Computed values

Task: estimate the r2SCAN on r2SCAN+rVV10 geometries result for a free-standing (110) film of 6 cation layers cut from tetragonal (P42/nmc) Hf0.5Zr0.5O2 (indexed on a 3.6 × 3.6 × 5.2 Å cell, Hf and Zr in alternate planes, bare) (remark: not checked against measurements).
Answer: energy of the parent bulk crystal relative to the bulk monoclinic (P21/c) phase 114.1 meV per cation

Task: estimate the PBEsol on r2SCAN+rVV10 geometries result for a free-standing (210) slab of antipolar orthorhombic (Pbca) HfO₂ with 3 cation layers (indices in the a, b, c = 10.0, 5.2, 5.0 Å setting, adsorbate-free) (remark: not checked against measurements).
Answer: energy of the parent bulk crystal relative to the bulk monoclinic (P21/c) phase 42.3 meV per cation

Q: What does r2SCAN+rVV10 give for a free-standing (001) film of 4 cation layers cut from polar orthorhombic (Pca21) ZrO2 (polar axis c, with 2 H2O taken up on each face per 27 Å² cell, faces named by its polarization as cut) (remark: not checked against measurements)?
A: The energy of the parent bulk crystal relative to the bulk monoclinic (P21/c) phase is 34.8 meV per cation.